Simulation summary

Crystal, Space group, Method, Result
BaCaAs₂, P6̄2m, r2SCAN+rVV10, average Bader charge of Ba 1.29 e; average Bader charge of Ca 1.43 e; average Bader charge of As -1.36 e
EuRh₂As₂, I4/mmm, r2SCAN meta-GGA, average Bader charge of Eu 1.36 e; average Bader charge of Rh -0.28 e; average Bader charge of As -0.40 e
Ca₃Ag(CO₃)₄, C2, r2SCAN meta-GGA, average Bader charge of Ag 0.96 e; average Bader charge of Ca 1.67 e; average Bader charge of C 2.39 e; average Bader charge of O -1.29 e
C₇H₇NO₃, P1̄, r2SCAN+rVV10, average Bader charge of C 0.11 e; average Bader charge of H 0.16 e; average Bader charge of O -0.74 e; average Bader charge of N 0.32 e